First-principles data

Formula, Space group, System, Functional, Remark, Result
BaBi2Zn2, #139, -, optB88-vdW, doubtful: it includes the strain energy of another functional's geometry, ΔEf -0.44 eV per atom
CoNiPt2, -, "film, in (100) orientation,, t_film ≈ 9 Å, surface ∥ parent {110}_tet", GGA-PBEsol, -, net spin moment 0.85 Bohr magnetons per atom
YbGa2Al2, I4/mmm, -, HSE, -, DOS within ~0.4 eV of EF 0.271 states/eV per atom
AlPO4, Cmcm, "neutral P vacancy, 48-atom cell, from the pure elements", HSE, doubtful: it includes the strain energy of another functional's geometry, formation energy E_f 15.49 eV
Ag2Au5, #15, "(110) slab, thickness t = 9.3 Å", GGA-PBEsol, -, DOS within ~0.2 eV of EF 0.298 states/eV per atom
KNaNbS6Ta, #1, -, GGA-PBEsol, -, K0 35 GPa
I6KNa2Y, #146, "V_{I}^{0} defect (site 1 of 2), supercell of 30 atoms", RS-DDH, -, computed largest Eg near the Fermi energy 3.674 eV; computed E_LUMO − E_HOMO 0.732 eV; net spin magnetisation per cell 1 μB; highest spin magnetic moment among all atomic sites 0.350 μB
Sr2Zn3Ga4Ge, P-4m2, "neutral Ge-on-Ga antisite (site 3 of 3), 30-atom cell, from the pure elements", r²SCAN, -, formation energy E_f 0.17 eV